With r²SCAN+rVV10, we obtain for Na4BeCl6 (space group Cc) a shortest Be–Cl bond length of 2.01 Å and a shortest Na–Cl bond length of 2.61 Å.
With r2SCAN meta-GGA, we obtain for Ir3Pt (space group P4/mmm) a shortest Ir–Ir bond length of 2.69 Å and a shortest Pt–Pt bond length of 2.73 Å.
Calculations on Zr6Co2Ir (space group Immm) with r2SCAN meta-GGA yield a shortest Co–Co bond length of 2.46 Å, a shortest Zr–Co bond length of 2.47 Å and a shortest Zr–Ir bond length of 2.73 Å.
With r2SCAN meta-GGA, we obtain for HfTiPd14 (space group P4/mmm) a shortest Ti–Pd bond length of 2.73 Å, a shortest Pd–Pd bond length of 2.75 Å and a shortest Hf–Pd bond length of 2.76 Å.
With r2SCAN meta-GGA, we obtain for LaY2Mg3RhIr2 (space group Amm2) a shortest Mg–Rh bond length of 2.66 Å, a shortest Mg–Ir bond length of 2.76 Å, a shortest Y–Ir bond length of 2.98 Å and a shortest La–Ir bond length of 3.02 Å.
With r2SCAN meta-GGA, we obtain for Cu3O2(BO3) (space group P21/c) a shortest B–O bond length of 1.36 Å and a shortest Cu–O bond length of 1.83 Å.
Calculations on Ca2SnGe (space group P21/m) with r2SCAN meta-GGA yield a shortest Sn–Ge bond length of 2.76 Å and a shortest Ca–Ge bond length of 3.14 Å.
Calculations on Rh2MnGa (space group Fm-3m) with r2SCAN meta-GGA yield a shortest Rh–Ga bond length of 2.61 Å and a shortest Rh–Mn bond length of 2.61 Å.
With r2SCAN meta-GGA, we obtain for L12 Ag3Au a shortest Ag–Ag bond length of 2.90 Å and a shortest Ag–Au bond length of 2.90 Å.
With r2SCAN meta-GGA, we obtain for HfTiRuRh (space group P4mm) a shortest Ti–Ru bond length of 2.69 Å, a shortest Ti–Rh bond length of 2.71 Å and a shortest Hf–Ru bond length of 2.78 Å.
With r²SCAN+U, we obtain for FeGaF5 (space group Immm) a shortest Ga–F bond length of 1.85 Å and a shortest Fe–F bond length of 1.94 Å.
Calculations on YPaS4 (space group C2/m) with r²SCAN+rVV10 yield a shortest Pa–S bond length of 2.60 Å and a shortest Y–S bond length of 2.73 Å.
Calculations on 3R-Gd2Co7 with r2SCAN meta-GGA yield a shortest Co–Co bond length of 2.35 Å and a shortest Gd–Co bond length of 2.91 Å.
Calculations on YMg2Ag4Zn (space group R-3m) with r2SCAN meta-GGA yield a shortest Ag–Zn bond length of 2.63 Å, a shortest Mg–Ag bond length of 2.76 Å and a shortest Y–Ag bond length of 3.09 Å.
Calculations on AlSnO(BO3) (space group Pnma) with r2SCAN meta-GGA yield a shortest B–O bond length of 1.37 Å, a shortest Al–O bond length of 1.84 Å and a shortest Sn–O bond length of 2.17 Å.
Calculations on marshite (copper(I) iodide) with r²SCAN+rVV10 yield a shortest Cu–I bond length of 2.59 Å.